Simulation summary

At the hybrid DFT (HSE06) level, the (001) surface of Fr5HF4 in I4/m (9.2 Å film) shows a calculated Eg^dir of 3.226 eV.

At the HSEsol level, a sheet of Pt3TiTeSe7 in No. 8 (1 layer) shows a calculated Eg^dir of 1.468 eV.

At the hybrid DFT (HSE06) level, the (010) surface of Ir2S3 in Pbcn (12.0 Å film) shows a calculated Eg^dir of 0.929 eV.

According to rVV10, a sheet of TiSnPt2Se8 in No. 8 (2 layers) has a calculated Eg^dir of 0.524 eV.